Simulation summary

We ran r2SCAN+rVV10 on a Pd_Si center (site 1 of 2) in keatite (silicon(IV) oxide) (1 in 12) and found that its net spin moment of the cell is 2 μB and its largest spin moment on one atom is 0.752 μB.
When vanadium on the Y site (site 2 of 2) in YSi3 (space group I4/mmm, no. 139) (1 in 8) is calculated with HSE06 (remark: doubtful), the net spin moment of the cell is 2.684 μB.
We ran r2SCAN on a neutral H_i center in MnCr2GeS6 (space group R3, no. 146) (30-atom cell) and found that its net spin moment of the cell is 32 μB and its largest spin moment on one atom is 4.318 μB.
When a neutral Al_i center in ordered Sc0.5Al0.5N (space group Pmc2_1, no. 26) (32-atom cell) is calculated with LDA (remark: doubtful), the net spin moment of the cell is 0.004 μB and the largest spin moment on one atom is 0.000 μB.
When a Cd_Y center (site 2 of 2) in hexagonal yttrium indate (space group P6_3cm, no. 185) (1 in 6) is calculated with r2SCAN, the net spin moment of the cell is 1.001 μB and the largest spin moment on one atom is 0.122 μB.
We ran TASK on a P_O center (3-fold site) in YSeO3F (space group P2_1/c, no. 14) (1 in 12) and found that its net spin moment of the cell is 1.002 μB and its largest spin moment on one atom is 0.404 μB.
When a Ru_Sr center in tetragonal strontium titanium oxide (space group I4/mcm, no. 140) (1 in 8) is calculated with PBEsol, the net spin moment of the cell is 4 μB and the largest spin moment on one atom is 2.811 μB.
When a Mn_Pd center (10-fold site) in a sheet of Pd5SnSe2 (1 in 20) is calculated with BEEF-vdW (remark: doubtful: the moment doesn't fit the electron count, so bands are partly filled on this k-mesh), the net spin moment of the cell is 3.766 μB and the largest spin moment on one atom is 3.639 μB.